Calculated properties

crystal  symmetry  case  theory  remark  result
Mg2Ni2Si3  C2/m  +2% uniaxial strain along [100]  DFT (PBEsol)  -  V/N 14.1 Å3/atom
CF4  C2/c  -  vdW-DF2  -  lowest zone-center optical phonon frequency (negative if imaginary) 43.88 cm-1
monoclinic Mn<sub>2</sub>Fe<sub>5</sub>Pd<sub>3</sub>  P2/m, No. 10  -  TM  doubtful  calculated band-gap energy 0.00 eV
trigonal NiAuAl<sub>4</sub>  P3m1, No. 156  -  r2SCAN meta-GGA  -  V/N 14.9 Å3/atom